Computed values

We ran r2SCAN on CaSc4Ag5 in P4/mmm and found that its colour CIELAB (L*) is 69, its colour CIELAB (a*) is 7, its colour CIELAB (b*) is 2 and its colour CIELAB (C*) is 7.
We ran r2SCAN on LaCu$_{11}$Ga in #12 and found that its interband ε2 (0.5 eV) is 112, its interband ε2 (0.75 eV) is 86, its interband ε2 (1 eV) is 52, its interband ε2 (1.25 eV) is 39, its interband ε2 (1.5 eV) is 26 and its interband ε2 (2 eV) is 14.
We ran r2SCAN on Fr$_2$NaCoH$_6$ in #164 and found that its hole mass (in the ab plane) is 27 m_e.
When Y$_4$CuSn$_8$ in #25 is calculated with r2SCAN, the electrons per atom (filled shells, Y 4d) is 2.2, the band centre from the Fermi level (filled shells, Y 4d) is -2.13 eV, the electrons per atom (filled shells, Cu 3d) is 9.7, the band centre from the Fermi level (filled shells, Cu 3d) is -3.68 eV, the electrons per atom (filled shells, Sn 5s) is 1.4 and the band centre from the Fermi level (filled shells, Sn 5s) is -7.36 eV.
When V$_6$Mo$_3$Cr in #11 is calculated with r2SCAN, the net moment is 0.04 μB/atom.
When RbTiBr3 in P-1 is calculated with r2SCAN+U+rVV10, the net moment is 0.00 μB/atom.
When Pt$_5$Cu$_2$ in #15 is calculated with r2SCAN, the interband ε2 (3 eV) is 13 and the interband ε2 (5 eV) is 5.4.
We ran HSE06 on Fr2Li2CoO4 in P-1 and found that its sizes of the largest moments within atomic spheres (Co) is 3.04 μB and its sizes of the largest moments within atomic spheres (O) is 0.46 μB.
When Y$_2$NpO$_6$ in #71 is calculated with r2SCAN+U, the energy of formation is -3.54 eV/atom.
We ran r2SCAN+rVV10 on Sc$_2$VTe$_4$ in #8 and found that its hole mass (at 14° from [10−1]) is 0.38 m_e and its hole mass (across that direction) is 1.2 m_e.
We ran r2SCAN on Pt$_2$ZnGa$_4$ in #166 and found that its volume is 17.8 Å³/atom.
We ran r2SCAN on VMoCr₂ in F4̄3m and found that its volume is 13.6 Å³/atom.